formula	symmetry	system	functional	remark	result
amorphous In-Ga-Zn oxide (In:Ga:Zn = 5:1:6)	-	O atom (bonded to 2 In and 2 Zn; 3.67 Å from the defect) at interstitial H (charge -1; as a hydroxyl; nearest metals Zn at 2.3 Å, Zn at 2.4 Å, Zn at 2.5 Å, In at 2.9 Å and Zn at 2.9 Å)	DFT (r2SCAN)	not checked against measurements; a learned potential made the glass; it may ionize in a larger cell; metals trap two of the electrons, and in HSE06 such forms are almost never as stable as charge +1; includes a lasting rearrangement of the glass; without the cell's charged background, about 0.2 eV higher per unit of positive charge; with the core hole its sign may differ	initial-state contribution to the O 1s binding energy shift from the average over O atoms in the defect-free film -0.01 eV; O 1s BE shift (initial state only, same atom, defective minus pristine) -0.17 eV
diffusion of subsurface O toward the Si-terminated tetragonal WSi2(112) surface	-	O_sub → O_ads between lowest-energy sites, starting depth ≤ 2.15 Å, weakest-bound of 4 adatoms per cell (4.8 nm⁻²), the rest coadsorbed	r2SCAN+rVV10 on rescaled rev-vdW-DF2 geometries	not checked against measurements; a lower route may have been missed; the saddle leads to a state with another adatom moved; not the effective barrier, as the route passes a lower minimum that would trap the atom	energy of the saddle point relative to the starting site, without zero-point energy 0.35 eV
NH3(a) → NH2(a) + H(a) on Ru(10-15) precovered with 0.6 p-cymene/nm²	-	1.69 nm² cell, cymene: p-cymene	RPBE//rev-vdW-DF2	not checked against measurements; the search may have missed a lower arrangement of the layer	reaction energy for separately adsorbed reactants and products -0.57 eV
R3m-phase InGaZnO4 doped on the Zn site at Ti/(Ti + Zn) = 25 at.% (3.1×10²¹ Ti atoms/cm³)	-	crystalline, separate Ga and Zn layers, periodic dopants (q = 0, site sym. m), undoped r2SCAN cell, w/o SOC	HSE06 on r2SCAN geometries	not checked against measurements; another form is close in energy, and other methods may prefer it	electron Fermi energy (E_F − E_c) from the unperturbed host band structure at the same carrier concentration 2.006 eV; rigid-band DOS at E_F of the host at the same n-type carrier concentration 3.2e+21 per eV per cm³
aqueous-phase scission of the tin–oxygen bond in Sn(OH)3-OSn(OH)3 (a molecular model for SnO2) by the F⁻ ion	-	pathway with the entering group first bound to the metal, at 1 M etchant with 4 more explicit waters	LC-ωPBE-D3(BJ)/SMD//B3LYP-D4	this method missed its lab check; the metal has fewer neighbors than in many solids, so may react far more easily than its film; the metal may hold too few waters; ωB97M-V's barriers on metals are below measured ones; forms with a further bridge, which can be much lower, were left out	log10(k_Eyring/s⁻¹) per bond at 25 °C with 1 mol/L etchant 3.1
β-Si3N4(0001) with mixed NH2 (6.0 per nm²) and NH (6.0 per nm²) termination	-	reaction N-H* + Co(iPr-amd)2 → N-Co(iPr-amd)* + HiPr-amd (first ligand exchange; iPr-amd = N,N'-diisopropylacetamidinato), A = 1.50 nm² per surface cell	r2SCAN+rVV10	-	q_B(reacting H, TS) 0.52 e; q_B(reacting Co, TS) 1.21 e
non-crystalline Ga-Zn oxide of metal composition Ga:Zn = 1:5	-	Zn atom (bonded to 4 O; 3.01 Å from the defect) at an O vacancy holding one H (charge +1; as H on metal; the missing O was bonded to 2 Ga and 1 Zn; nearest metals Ga at 1.9 Å, Ga at 2.0 Å, Zn at 2.6 Å, Zn at 3.0 Å and Zn at 3.4 Å)	LAK on r2SCAN geometries	such values missed their lab check; a learned potential made the glass; the sign means little, as η is near 1	⁶⁷Zn quadrupole coupling C_Q (eQV_zz/h) -9.4 MHz
amorphous In-Ga-Zn oxide (In:Ga:Zn = 4:2:3)	-	In atom (bonded to 5 O; 3.19 Å from the defect) at an O vacancy with one H 2.8 Å away (charge -1; as H on metal; the missing O was bonded to 3 In; the metals nearest to the vacant site are In at 1.9 Å, In at 2.0 Å, In at 2.5 Å, In at 3.1 Å and In at 3.2 Å)	DFT (r2SCAN)	such values missed their lab check, which had only other elements; a learned potential made the glass; metals trap two of the electrons, and in HSE06 such forms are almost never as stable as charge +1	¹¹⁵In nuclear quadrupole coupling constant (C_Q) 86 MHz; EFG asymmetry parameter η 0.70
non-crystalline HfO2 carrying 6.7 OH per nm² of surface	-	C atom (bonded to 3 H and N; one of 6 alike) of intact adsorbed ZrCp(NMe2)3, at a coverage of 0.84/nm²	r2SCAN ΔSCF on r2SCAN+rVV10 geometries	not checked against measurements; one small patch, and a learned potential made the glass; a bond of the surface opens	C 1s core-level shift (CLS) referenced to C with 3 H and one N as bonded neighbors in an isolated ZrCp(NMe2)3 molecule -0.77 eV; initial-state part of the C 1s shift (relative to C bonded to 3 H and N in gaseous ZrCp(NMe2)3) 0.00 eV
TS1 for Al–As cleavage by HCl in the AlAs cluster model AlCl2(H2O)-AsH2 in aqueous solution	-	3 further explicit waters, etchant at 1 mol/L, its parts already together, a path on which the metal first binds the new group; at this point: H transfer	ωB97M-V/SMD//B3LYP-D4	-	bond order (Wiberg) of the Al–As linkage to the departing fragment 0.75; IAO-derived charge of the aluminum center 1.05 e; intrinsic atomic orbital (IAO) charge of the departing arsenic 0.00 e
reactant complex of the gas-phase abstraction Ru(dmbd)(CO)3 + O → Ru(CH3C(CH2)C(CH2)CH2)(CO)3 + OH	-	triplet; dmbd: 2,3-dimethylbutadiene	ωB97X-D3(BJ)	-	relative entropy at 298 K and 1 bar (vs. separated reactants) -101.0 J/(mol K); r(Ru–O) for the extra bond linking the two reactants 1.89 angstrom; order of the additional ruthenium-oxygen bond between the two reacting species from Mayer analysis 1.10; sum of Hirshfeld atomic charges Σq over the fragment from reactant 1 0.31 e; α minus β electron population on the first reactant's atoms 1.02
zinc blende GaN co-doped with 4.17% Li and 8.33% Ti on the cation sites	-	cell and ions relaxed to zero stress, single Ga42Ti4Li2N48 SQS cell	HSE06 on r2SCAN+rVV10 geometries	not checked against measurements	ΔE vs. wurtzite (B4) 49.5 meV per formula unit
α-cristobalite SiO2(101) with 4.9 single silanols per nm²	-	etch step (*O)3SiCl + HCl(g) + H2O(g) → (*O)2SiCl2 + *OH + H2O(g) (HCl breaking the Si-O back bond, with H2O as the proton's relay), 1.63 nm² cell	RPBE//r2SCAN+rVV10	r2SCAN+rVV10 missed its lab check on barriers; a better way to the gas may need less; a higher saddle may lie on the way; a lower path may exist; a proton is already shared or passed in the adsorbed state	overall energy barrier (largest increase from any state to a subsequent one, including desorption) 2.40 eV
Al(Mg) Σ11 (332)/[1-10] symmetric tilt grain boundary, fcc Al host with Mg at the boundary	-	1 solute atom per 1.12 nm²	DFT (r2SCAN)	not checked against measurements	FS segregation energy with the solute in its most stable site on either fracture surface, substitutional site in bulk Al as zero (negative = bound) -0.53 eV
germanium	-	C on a lattice site next to Bi on a lattice site (C_Ge–Bi_Ge), μ_tot(q = +1) = 0 μB, μ_tot(q = 0) = 1 μB	DFT (r2SCAN)	from an extrapolated curve; such values missed their lab check	E(q = 0, R_eq of q = +1) − E(q = 0, R_eq of q = 0) 0.14 eV; dimensionless Huang–Rhys coupling constant S for the defect relaxing in charge state 0 from its charge +1 geometry 12
nitrided SiO2 on 4H-SiC(11-20)	-	C atom (bonded to 1 C at 1.58 Å and 3 Si at 1.91 to 1.93 Å; bonded to the added C; 2.1 Å into the 4H-SiC from the interface) at C on Si's site (charge 0; 0.9 Å into the 4H-SiC from the interface) in a stack	PBEsol ΔSCF on HSE06 geometries	atoms' shifts narrowly missed their lab check; one small model of the interface	change in the same atom's C 1s binding energy on introducing the defect 0.57 eV; C 1s ΔBE, initial-state part (with defect minus without, same atom) 0.63 eV; ΔE_B^final(C 1s), screening term only, vs. the same atom without the defect -0.06 eV
the reaction Si2Cl6* → 2 SiCl3* on Si-terminated CoSi2(111) precovered with 3.6 CO per nm²	-	1.12 nm² cell	harmonic transition-state theory on RPBE//rev-vdW-DF2	only an estimate, as no saddle converged; may be too fast, as any rise to the separated fragments isn't counted	decadic logarithm of the reactive sticking coefficient at 300 °C in the absence of blocking by the layer -27.5
amorphous In-Ga-Zn oxide (In:Ga:Zn = 5:1:3)	-	Zn atom (bonded to 4 O; 2.87 Å from the defect) at interstitial H (charge +1; as a hydroxyl; nearest metals In at 2.5 Å, Ga at 2.5 Å, Zn at 2.9 Å, In at 2.9 Å and In at 3.1 Å)	DFT (r2SCAN)	such values missed their lab check; a learned potential made the glass; includes a lasting rearrangement of the glass	⁶⁷Zn quadrupole coupling C_Q (eQV_zz/h) -28.0 MHz; EFG asymmetry parameter η 0.55
BH3 on the (111) surface of iridium precovered with 7.8 chlorine atoms per nm²	-	in-plane cell area 1.03 nm²	rev-vdW-DF2	the layer rearranges into a higher form than its reference, and a lower one may exist; the search may have missed a lower arrangement of the layer	nearest surface Ir distance from adsorbate B 2.16 angstrom; nearest surface Ir distance from adsorbate H 1.66 angstrom; longest B-H bond length in the adsorbate 1.52 angstrom
Ti segregated to the Σ3 (111)[1-10] symmetric tilt GB in body-centred cubic W	-	boundary loaded with 1.44 solute atoms per nm²	DFT (r2SCAN)	this method missed its lab check; the solute's site lies off the boundary plane	minimum segregation energy over all sites, relative to the most stable bulk W site (negative if bound) 0.07 eV
fluorinated rutile SnO2(110) (9.3 F/nm²)	-	reaction Sn(tfac)3* + F* + Htfac(g) → Sn(tfac)4* + HF(g) (tfac = trifluoroacetylacetonate) at a top Sn atom (originally bonded to 5 O and 1 F), surface area of 1.29 nm² per cell	RPBE//r2SCAN+rVV10	not checked against measurements; a state may be metastable; crowded by its periodic images; sensitive to the slab's thickness; the last uptake includes an O atom's return to its site	reaction energy of the ligand's uptake 0.54 eV
alpha-alumina	R-3c, #167	N dopant on an O site (N_O), μ_tot(q = 0) = 1 μB, μ_tot(q = -1) = 0 μB	HISS	this method missed its lab check	trap level E_t − E_v (0/1−) 3.62 eV; trap depth E_c − E_t (0/1−) 5.83 eV
antipolar Pbca ZrO2 (010) slab in vacuum (4 cation layers)	-	indexed with a = 10.1 Å, b = 5.3 Å, c = 5.1 Å, no adsorbates	one-shot HSE06 on r2SCAN+rVV10 orbitals and geometries	not checked against measurements; it may have no barrier to the lower form; only metastable	surface energy σ (mean of both faces) 1.51 J m⁻²; energy measured from that of the bulk P21/c monoclinic structure 658.1 meV per cation
Se segregant at the N-terminated Cu(111)/TiN(111) coincidence interface	-	area per solute 0.66 nm², supercell with 4:3 surface cells, rotation angle 30°, in-plane strains in TiN of -2.4% and -2.4%	DFT (r2SCAN)	this method missed its lab check; an idealized interface, with no sites tried inside the TiN	effect of solute on work of separation, per solute atom, Rice-Wang (positive = cohesion-enhancing, negative = embrittling), TiN-side fracture surface carrying the solute -0.53 eV; shift in the work of separation per unit interface area due to segregation, for cleavage leaving the solute on TiN -0.13 J m⁻²
magnesium oxide	-	Sc dopant on a Mg site next to a Sc dopant on a Mg site (Sc_Mg–Sc_Mg), charge +1, spin 1/2, about D2h symmetry, nucleus: O with 4 Mg at 2.06 to 2.16 Å and 2 Sc at 2.15 to 2.16 Å, 2.15 Å from the atom with the most spin, mean of 2 alike	DD-PBE0 on HSE06 geometries	-	isotropic ¹⁷O hyperfine constant A_iso 3.78 MHz; ¹⁷O anisotropic HFCC A_aniso (A∥ = A_iso + 2A_aniso) -4.45 MHz; spin-up minus spin-down electron count in the atom's Voronoi cell 0.048 electrons
NbF5 adsorbed on Si-terminated NbSi2(10-12) precovered with 3.3 N(CH3)2 per nm²	-	1.53 nm² cell	optB88-vdW//rev-vdW-DF2	the same calculation in rev-vdW-DF2 missed its lab check on clean surfaces; the surface itself rearranges; an adsorbed state may be short-lived; the search may have missed a lower arrangement of the layer	E_ads (negative if bound) -1.06 eV
molybdenum mononitride	Pnma, #62	Zn diffusion by exchange with a vacancy, substituting for Mo, with an Mo vacancy partner, cell setting b < c < a, rich conditions bounded by the elemental phases or by spontaneous vacancy formation, other compounds neglected	DFT (r2SCAN)	this method missed its lab check; the perfect host can distort, which makes this less sure; a structure wasn't relaxed in its final electronic state; diffusion in real samples may be far faster	diffusion activation energy at the equilibrium vacancy concentration under Mo-rich conditions 3.50 eV; diffusion activation energy at the equilibrium vacancy concentration under N-rich conditions 2.47 eV
cubic Y2O3	Ia-3	Al on Y's site next to Al on Y's site, charge -1, spin 1/2, on the Y site with 6 O at a mean 2.28 Å and the Y site with 6 O at a mean 2.28 Å, about C1 symmetry, nucleus: Y with 6 O at 2.24 to 2.39 Å, 3.83 Å from the atom with the most spin	r2SCAN on HSE06 geometries	hardly checked against measurements for such a metal; the orbital term is left out, and may be large; the isotropic part lacks core polarization	⁸⁹Y Fermi contact coupling a_iso -17.1 MHz; Y-89 axial HFCC b (A∥ = a_iso + 2b) -2.51 MHz
(0001)-oriented wurtzite-phase ZnO, surface-hydroxylated to 5.6 bridging OH groups/nm²	-	surface O atom (bonded to H and Zn; accepting an H bond from O; 0.6 Å above the adsorbate-free surface's top heavy atom) beside reacted B2H6 (rearranged), at a coverage of 0.92/nm²	r2SCAN ΔSCF on r2SCAN+rVV10 geometries	its lab check passed, but had no case like this; the slab has an unscreened polarization field; other products may be lower	core-hole screening contribution to the O 1s BE shift relative to the substrate signal 1.41 eV
In-As bond oxidation in an aqueous medium with H2O2 as the oxidizing agent (InAs represented by an In(OH)2(H2O)-AsH2 cluster)	-	additional explicit waters: none, etchant: 1 mol/L, oxidation mechanism: stepwise	ωB97M-V/SMD//B3LYP-D4	this method missed its lab check; includes the metal's uptake of water; the metal may hold too few waters	ΔE_el(separated reactants → TS4, In–As scission) -285.9 kJ mol⁻¹; E_el(product complex) − E_el(separated reactants) -305.8 kJ mol⁻¹
Si(100)-(2×1):H with one H on each dimer atom	-	etch step (*Si)2SiI2 + I(g) → (*Si)SiI3 + *Si• (I• breaking the Si-Si back bond; once the site has reacted with 1 HI), surface area of 1.18 nm² per cell	HSE06-D3(BJ)//r2SCAN+rVV10	this method missed its lab check on barriers; a barrierless path may exist; a structure isn't fully relaxed; its electronic state is in doubt; semilocal DFT tends to lower or remove radicals' barriers; without the halogen atom's spin-orbit coupling	ΔE_TS (relative to the separated reactants) -0.32 eV
ZrN(100)-supported Bi_6 cluster (bare support)	-	most stable structure located, not reacted with the substrate	RPBE	the same calculation in r2SCAN+rVV10 missed its lab check; the program warned about an electronic state	binding energy per atom relative to isolated adatoms (positive = bound) 0.12 eV; dissociation energy for loss of one atom as an isolated adatom 0.04 eV; E_b/n relative to isolated gas-phase atoms (positive = bound) 2.30 eV; fragmentation energy into adsorbed clusters of 4 and 2 atoms -0.16 eV; fragmentation energy into adsorbed clusters of 3 and 3 atoms -0.24 eV